Al2TaNbN4O2 (space group P1), +2% biaxial strain in the (001) plane by GGA-PBE -> mean atomic volume 17 A^3/atom